DFT results

We ran r²SCAN+rVV10 on glassy Ge–Si–Se (5 at.% Ge, 15 at.% Si and 80 at.% Se) (remark: a learned potential made the glass) and found that its harmonic heat capacity (100 K) is 0.224 J/(g K), its harmonic heat capacity (150 K) is 0.270 J/(g K), its harmonic heat capacity (200 K) is 0.297 J/(g K), its harmonic heat capacity (250 K) is 0.313 J/(g K), its harmonic heat capacity (300 K) is 0.323 J/(g K) and its harmonic heat capacity (400 K) is 0.335 J/(g K).
When amorphous Zr60Nb40 oxide is calculated with r²SCAN+rVV10 (remark: a learned potential made the glass), the harmonic heat capacity (100 K) is 0.186 J/(g K), the harmonic heat capacity (150 K) is 0.289 J/(g K), the harmonic heat capacity (200 K) is 0.369 J/(g K), the harmonic heat capacity (250 K) is 0.428 J/(g K), the harmonic heat capacity (300 K) is 0.471 J/(g K) and the harmonic heat capacity (400 K) is 0.526 J/(g K).
When glassy Ga–As–Te (17 at.% Ga, 50 at.% As and 33 at.% Te) is calculated with r²SCAN+rVV10 (remark: a learned potential made the glass), the harmonic heat capacity (100 K) is 0.197 J/(g K), the harmonic heat capacity (150 K) is 0.232 J/(g K), the harmonic heat capacity (200 K) is 0.248 J/(g K), the harmonic heat capacity (250 K) is 0.256 J/(g K), the harmonic heat capacity (300 K) is 0.261 J/(g K) and the harmonic heat capacity (400 K) is 0.266 J/(g K).
We ran r²SCAN+rVV10 on amorphous Ti50Hf30La20 oxide (remark: a learned potential made the glass) and found that its harmonic heat capacity (100 K) is 0.162 J/(g K), its harmonic heat capacity (150 K) is 0.248 J/(g K), its harmonic heat capacity (200 K) is 0.316 J/(g K), its harmonic heat capacity (250 K) is 0.366 J/(g K), its harmonic heat capacity (300 K) is 0.403 J/(g K) and its harmonic heat capacity (400 K) is 0.449 J/(g K).
We ran r²SCAN+rVV10 on glassy silicon titanium oxide (Si0.86Ti0.14O2) (remark: a learned potential made the glass; the cells have voids) and found that its harmonic heat capacity (100 K) is 0.262 J/(g K), its harmonic heat capacity (150 K) is 0.408 J/(g K), its harmonic heat capacity (200 K) is 0.530 J/(g K), its harmonic heat capacity (250 K) is 0.633 J/(g K), its harmonic heat capacity (300 K) is 0.720 J/(g K) and its harmonic heat capacity (400 K) is 0.852 J/(g K).
We ran r²SCAN+rVV10 on glassy zinc indium gallium oxide (Zn0.46In0.32Ga0.22O1.27) (remark: a learned potential made the glass) and found that its harmonic heat capacity (100 K) is 0.201 J/(g K), its harmonic heat capacity (150 K) is 0.288 J/(g K), its harmonic heat capacity (200 K) is 0.354 J/(g K), its harmonic heat capacity (250 K) is 0.402 J/(g K), its harmonic heat capacity (300 K) is 0.436 J/(g K) and its harmonic heat capacity (400 K) is 0.479 J/(g K).
When melt-quenched amorphous Fe–Co–Ta–B (43 at.% Fe, 34 at.% Co, 8 at.% Ta and 15 at.% B) is calculated with DFT-r2SCAN (remark: a learned potential made the glass), the harmonic heat capacity (500 K) is 0.394 J/(g K) and the harmonic heat capacity (600 K) is 0.400 J/(g K).
When glassy Co–B–P (57 at.% Co, 32 at.% B and 11 at.% P) is calculated with DFT-r2SCAN (remark: a learned potential made the glass), the harmonic heat capacity (100 K) is 0.214 J/(g K), the harmonic heat capacity (150 K) is 0.327 J/(g K), the harmonic heat capacity (200 K) is 0.405 J/(g K), the harmonic heat capacity (250 K) is 0.459 J/(g K), the harmonic heat capacity (300 K) is 0.496 J/(g K) and the harmonic heat capacity (400 K) is 0.541 J/(g K).
We ran r²SCAN+rVV10 on amorphous Zr70Pb30 oxide (remark: a learned potential made the glass) and found that its harmonic heat capacity (500 K) is 0.401 J/(g K) and its harmonic heat capacity (600 K) is 0.412 J/(g K).
When glassy ZnSiOx (Zn:Si = 75:25) is calculated with r²SCAN+rVV10 (remark: a learned potential made the glass), the harmonic heat capacity (100 K) is 0.250 J/(g K), the harmonic heat capacity (150 K) is 0.354 J/(g K), the harmonic heat capacity (200 K) is 0.434 J/(g K), the harmonic heat capacity (250 K) is 0.495 J/(g K), the harmonic heat capacity (300 K) is 0.542 J/(g K) and the harmonic heat capacity (400 K) is 0.605 J/(g K).
We ran r²SCAN+rVV10 on glassy HfBaOx (Hf:Ba = 81:19) (remark: a learned potential made the glass) and found that its harmonic heat capacity (500 K) is 0.317 J/(g K) and its harmonic heat capacity (600 K) is 0.327 J/(g K).
We ran r²SCAN+rVV10 on glassy C:H (42 at.% H, mass density 1.477 g cm⁻³) (remark: a learned potential made the glass) and found that its harmonic heat capacity (100 K) is 0.327 J/(g K), its harmonic heat capacity (150 K) is 0.517 J/(g K), its harmonic heat capacity (200 K) is 0.706 J/(g K), its harmonic heat capacity (250 K) is 0.897 J/(g K), its harmonic heat capacity (300 K) is 1.09 J/(g K) and its harmonic heat capacity (400 K) is 1.45 J/(g K).